According to DD-r²SCANH, Te2BiAsCl2 [#8] has a calculated band gap of 1.7 eV.

At the HISS level, a PdAgSn4(101) slab [#123] (11.4 Å film) shows a calculated band gap of 0.0 eV.

According to HSE12s, a Ca2AgAuAs2(11-20) slab [#187] (8.8 Å film) has a calculated band gap of 1.1 eV.

According to HSE06, a Hf2RuRh(110) slab [#225] (6.8 Å film) has a calculated band gap of 0.0 eV.